LiInS2 (I4/mcm)
functional: optB88-vdW
direction-averaged hole mass mh (harmonic mean): 0.770 m₀

BeCdMgSe4Zn (I-4)
functional: TASK
direction-averaged hole mass mh (harmonic mean): 0.625 m₀

GaGeNaS2Se2 (C2)
functional: vdW-DF3-opt2
direction-averaged hole mass mh (harmonic mean): 0.767 m₀
formation energy referenced to the I-4 phases of NaGaGeS4 and NaGaGeSe4: -2.898 meV per atom

AsGaO2S (P4mm)
functional: r2SCAN+rVV10
direction-averaged hole mass mh (harmonic mean): 0.560 m₀

MgMoO4 (P2_1/c)
functional: GGA-PBEsol
remark: doubtful
direction-averaged hole mass mh (harmonic mean): 3.654 m₀

InTe2Y (R3m)
functional: mTASK
direction-averaged hole mass mh (harmonic mean): 0.206 m₀

ordered Al0.25In0.5Ga0.25Te0.5Se0.25S0.25 (Cm)
functional: rVV10
direction-averaged hole mass mh (harmonic mean): 0.211 m₀
GH: 10.43 GPa
VRH Young's modulus: 27.47 GPa
maximum phonon frequency at Γ (simulation cell): 344.2 cm⁻¹
formation energy referenced to the Cm phases of In3GaTe2SeS and Al3GaTe2SeS: 3.802 meV per atom
Poisson's ratio (Voigt–Reuss–Hill average): 0.316

Au3SSe3Ta (R3m)
functional: r2SCAN+D3(BJ)-ATM
direction-averaged hole mass mh (harmonic mean): 0.446 m₀

beta-CN2Sr, at 6 GPa
functional: rev-vdW-DF2
direction-averaged hole mass mh (harmonic mean): 0.785 m₀

ordered Mg0.2Cd0.8S0.2Se0.8 (R3m)
functional: vdW-DF2
direction-averaged hole mass mh (harmonic mean): 0.167 m₀

Sr4SnGeO8 (C2/m)
functional: HSE06
remark: doubtful
direction-averaged hole mass mh (harmonic mean): 1.448 m₀

ordered Sn0.5Ge0.5S2 (P2_1)
functional: rev-vdW-DF2
direction-averaged hole mass mh (harmonic mean): 1.222 m₀
formation energy referenced to the P21 phases of SnS2 and GeS2: -17.10 meV per atom

GaAl4As2P3 (I-4m2)
functional: GGA-PBEsol
direction-averaged hole mass mh (harmonic mean): 0.293 m₀
GH: 44.06 GPa
VRH Young's modulus: 111.8 GPa
c11: 148.7 GPa
c12: 33.39 GPa

NaAl2S3I (Cm)
functional: r²SCAN
remark: doubtful
direction-averaged hole mass mh (harmonic mean): 0.767 m₀

GeLi2N2O2Zr (Pmm2)
functional: r2SCAN+D3(BJ)
remark: doubtful
direction-averaged hole mass mh (harmonic mean): 0.787 m₀

Al7NP6 (I-4m2)
functional: LDA
direction-averaged hole mass mh (harmonic mean): 0.367 m₀

ScTlGeF6 (P312)
functional: GLLB-SC
direction-averaged hole mass mh (harmonic mean): 1.856 m₀

AgTe2Y (P2/m)
functional: GGA-PBEsol
direction-averaged hole mass mh (harmonic mean): 0.208 m₀
GH: 17.43 GPa
VRH Young's modulus: 45.63 GPa
Poisson's ratio (Voigt–Reuss–Hill average): 0.308
aggregate compressional wave velocity VP: 3.162 km s⁻¹

PbSeSn2Te2 (C2)
functional: r²SCAN
remark: doubtful
direction-averaged hole mass mh (harmonic mean): 0.082 m₀

CdIn4P4Se (R3m)
functional: r2SCAN+D3(BJ)-ATM
direction-averaged hole mass mh (harmonic mean): 0.196 m₀

AlIn3S8 (Cm)
functional: r2SCAN+D3(BJ)
direction-averaged hole mass mh (harmonic mean): 0.811 m₀

BeS2Se2Zn3 (Amm2)
functional: GGA-PBEsol
direction-averaged hole mass mh (harmonic mean): 0.355 m₀
GH: 35.67 GPa
VRH Young's modulus: 92.26 GPa
Poisson's ratio (Voigt–Reuss–Hill average): 0.293
aggregate compressional wave velocity VP: 5.161 km s⁻¹

Sc2O2S (P-3m1)
functional: TASK
direction-averaged hole mass mh (harmonic mean): 0.769 m₀

Mg2FeH6 (Fm-3m), at 20 GPa
functional: r²SCAN
remark: doubtful
direction-averaged hole mass mh (harmonic mean): 7.229 m₀

BrHILi (Pm)
functional: r²SCAN
remark: doubtful
direction-averaged hole mass mh (harmonic mean): 0.709 m₀

ordered MgS0.4Se0.4Te0.2 (R3m)
functional: TM
direction-averaged hole mass mh (harmonic mean): 0.505 m₀

Ca3Hf2O9Pb (P-3m1)
functional: r²SCAN
direction-averaged hole mass mh (harmonic mean): 1.412 m₀

CdHg2S6Zn3 (P3m1)
functional: r²SCAN
direction-averaged hole mass mh (harmonic mean): 0.351 m₀

NOSrY (P4/mmm)
functional: LDA
direction-averaged hole mass mh (harmonic mean): 0.184 m₀

Al2NP (Pmc2_1)
functional: SCAN
direction-averaged hole mass mh (harmonic mean): 0.451 m₀

Sr2Ge (Fm-3m)
functional: WC
remark: doubtful: the gap is so narrow that the bands may be inverted
direction-averaged hole mass mh (harmonic mean): 0.486 m₀

BeCdSe4Zn2 (P-42m)
functional: GGA-PBEsol
direction-averaged hole mass mh (harmonic mean): 0.262 m₀
GH: 27.55 GPa
VRH Young's modulus: 72.32 GPa
maximum phonon frequency at Γ (simulation cell): 448.6 cm⁻¹
formation energy referenced to the P-43m phases of BeZn3Se4 and BeCd3Se4: 13.58 meV per atom
Poisson's ratio (Voigt–Reuss–Hill average): 0.312